With DFT (r2SCAN), we obtain for an O atom (of a hydroxyl; neighbours Zn at 1.94 Å (which has 4 O), Ga at 1.96 Å (5 O), Zn at 2.23 Å (5 O); H at 0.978 Å; 0.98 Å from the defect) at interstitial H (charge +1; as a hydroxyl; nearest metals Ga at 2.3 Å, Zn at 2.4 Å, Ga at 2.5 Å, Zn at 2.7 Å and Ga at 2.9 Å) in amorphous In-Ga-Zn oxide (In:Ga:Zn = 1:2:1) (remark: not checked against measurements; a learned potential made the glass; without the cell's charged background, about 0.2 eV higher per unit of positive charge; with the core hole its sign may differ) an initial-state O 1s binding-energy shift (relative to its element's mean in the defect-free film) of 1.25 eV and an initial-state O 1s binding-energy shift (relative to the same atom without the defect) of 1.80 eV.
With DFT (r2SCAN), we obtain for an O atom (bonded to 2 In and 1 Ga; 3.74 Å from the defect) at an O vacancy (charge +2; the missing O was bonded to 2 Ga and 1 Zn; nearest metals Zn at 1.7 Å, Ga at 2.6 Å, Ga at 2.8 Å, Ga at 3.6 Å and Ga at 3.7 Å) in low-density amorphous InGaZnO₄ (5.24 g/cm³) (remark: not checked against measurements; a learned potential made the glass; includes a lasting rearrangement of the glass; without the cell's charged background, about 0.2 eV higher per unit of positive charge; with the core hole its sign may differ) an initial-state O 1s binding-energy shift (relative to its element's mean in the defect-free film) of 0.26 eV and an initial-state O 1s binding-energy shift (relative to the same atom without the defect) of -0.05 eV.
Calculations on an O atom (bonded to 1 In and 2 Zn; 2.87 Å from the defect) at an O vacancy (charge +2; the missing O was bonded to 3 In and 1 Zn; nearest metals In at 2.1 Å, Zn at 2.5 Å, In at 2.6 Å, In at 2.6 Å and In at 3.5 Å) in amorphous In-Zn mixed oxide with a molar In-to-Zn ratio of 1:1 with DFT (r2SCAN) (remark: not checked against measurements; a learned potential made the glass; includes a lasting rearrangement of the glass; without the cell's charged background, about 0.2 eV higher per unit of positive charge; with the core hole its sign may differ) yield an initial-state O 1s binding-energy shift (relative to its element's mean in the defect-free film) of -0.63 eV and an initial-state O 1s binding-energy shift (relative to the same atom without the defect) of -0.12 eV.
With DFT (r2SCAN), we obtain for an O atom (bonded to 1 In and 3 Zn; 3.23 Å from the defect) at an O vacancy holding two H (charge 0; as two H on metals; the missing O was bonded to 2 In and 1 Ga; nearest metals Ga at 1.8 Å, In at 2.1 Å, Zn at 3.0 Å, In at 3.2 Å and Zn at 3.4 Å) in amorphous indium gallium zinc oxide with an atomic ratio of In:Ga:Zn = 5:1:6 (remark: not checked against measurements; a learned potential made the glass; includes a lasting rearrangement of the glass; with the core hole its sign may differ) an initial-state O 1s binding-energy shift (relative to its element's mean in the defect-free film) of 0.63 eV and an initial-state O 1s binding-energy shift (relative to the same atom without the defect) of 0.28 eV.